DFT results

Formula	Symmetry	Method	G [GPa]	Young's modulus E [GPa]
CuPtO2	Pmna	DFT-r2SCAN	49	134